Simulation summary

[PBE] Hf2GeSiO8 (I-4): m_e* = 1.23 m_e
[rVV10] Sn4MgGeO6 (Pmm2): m_e* = 0.47 m_e
[r2SCAN] MgBiSbO6 (P42nm): m_e* = 0.25 m_e
[LDA] Mo4S3Te4Se (Pm): m_e* = 0.56 m_e
[AM05] Cd2SnSiO6 (R3): m_e* = 0.19 m_e
[LDA] lead zirconate titanate 50/50 (Imm2): m_e* = 0.78 m_e
[r2SCAN] Bi4Sb2S9, two-dimensional structure: m_e* = 0.17 m_e
[PBE+D3(BJ)] ZnHgSeSO8 (Pm): m_e* = 0.37 m_e
[PBEsol] PbSnGeSiO8 (P2): m_e* = 0.18 m_e
[rev-vdW-DF2] ZrSnF6 (P2/c): m_e* = 1.40 m_e
[r2SCAN+rVV10] Sn2SSe (Amm2): m_e* = 0.19 m_e
[PBE] PbSnZr2Sr4O12 (P4/m): m_e* = 0.38 m_e
[optB88-vdW] tungsten(IV) sulfide (P63/mmc), two-dimensional structure, 2 layers (remark: doubtful): m_e* = 0.32 m_e
[PBE] PtSnS2Se2 (Pm) (remark: doubtful: the gap is so narrow that the bands may be inverted): m_e* = 0.66 m_e
[PBEsol] GeBiSbTe4 (R3m): m_e* = 0.11 m_e
[r2SCAN] Y6Sc4InGaN12 (C2/m): m_e* = 0.31 m_e